trigonal TiTaW2N4 [P3m1] by PBE -> average volume per atom 12.3 Å3/atom
tetragonal Cs2InGaSe4 [I-42m] by MACE-MPA-0 (machine-learned potential) -> bulk modulus B0 20 GPa
trigonal Zn4S3Se [P3m1], +2% equibiaxial strain in (0001) by PBE -> lattice constant a 3.978 Å, lattice constant c 25.23 Å, D_calc 4.194 g/cm³, mean distance to the closest neighbouring atom 2.380 Å, minimum distance from S to its nearest neighbors 2.357 Å, distance from sulfur to the furthest atom in its first coordination sphere 2.410 Å
trigonal Zr2TiN3 [P-3m1], -0.5% equibiaxial strain in (0001) by PBEsol -> average volume per atom 10.9 Å3/atom